Calculated properties

- Sn₃Al (P4/mmm, #123): DFT (PBEsol) density of states within about 0.2 eV of the Fermi energy 0.495 states/eV per atom
- WRuN (P4/nmm, #129): DFT (PBEsol) density of states within about 0.2 eV of the Fermi energy 0.690 states/eV per atom
- NbW2S6, sheet, -2.4% uniaxial strain along a shortest lattice vector: DFT (PBEsol) density of states within about 0.2 eV of the Fermi energy 0.420 states/eV per atom
- Ta₂W (Fmmm, #69), under uniaxial strain of +1.5% in the [100] direction, other dimensions fixed: DFT-LDA density of states within about 0.2 eV of the Fermi energy 0.880 states/eV per atom, average v_F 5.874 10⁵ m/s, strain energy per atom 4.487 meV per atom, axial stress under uniaxial loading (tensile positive) 5.637 GPa
- TaPtS₃Se, freestanding sheet: DFT (PBE) density of states within about 0.2 eV of the Fermi energy 0.621 states/eV per atom
- Ti₂NiCu (P2₁/m, #11), under uniaxial strain of -0.75% in the [001] direction: r2SCAN meta-GGA density of states within about 0.2 eV of the Fermi energy 0.631 states/eV per atom
- Mn₃HgSTe₃ (P3m1, #156): DFT (PBEsol) density of states within about 0.2 eV of the Fermi energy 0.369 states/eV per atom, spin polarization near E_F -39.72 %, maximum local spin moment 4.355 Bohr magnetons
- Nb3V2N5 (Amm2), +2% biaxial strain in the (100) plane, other dimensions held: DFT (PBE) density of states within about 0.2 eV of the Fermi energy 0.161 states/eV per atom
- TiSSe (P3̄m1, #164), cell parameters taken from HfSSe: r2SCAN+rVV10 density of states within about 0.2 eV of the Fermi energy 0.193 states/eV per atom
- Ni₄Ti₃Al (Im3̄m, #229): LAK density of states within about 0.2 eV of the Fermi energy 1.096 states/eV per atom
- TiAl₂ (Cmmm, #65): PW91 density of states within about 0.2 eV of the Fermi energy 0.449 states/eV per atom
- Li4Au2PbSn (R3m): DFT (PBEsol) density of states within about 0.2 eV of the Fermi energy 0.246 states/eV per atom
- L12 Fe3Pt (Pm-3m), -1% biaxial strain in the (001) plane: DFT (PBEsol) density of states within about 0.2 eV of the Fermi energy 1.084 states/eV per atom, average v_F 2.905 10⁵ m/s, spin polarization near E_F -59.39 %, maximum local spin moment 2.668 Bohr magnetons; vs lab value: unstrained Fe3Pt (Cu3Au type, Pm-3m): ordered moment 2.7 μB (for Fe, 4.2 K, atomically ordered)
- PdNiSi4 (R-3m): optB86b-vdW density of states within about 0.2 eV of the Fermi energy 0.336 states/eV per atom
- ZrTaSi₂ (Pmmm, #47): RPBE density of states within about 0.2 eV of the Fermi energy 0.523 states/eV per atom, average v_F 5.716 10⁵ m/s
- Ti3GeS4O (P-6m2): DFT (PBE) density of states within about 0.2 eV of the Fermi energy 0.694 states/eV per atom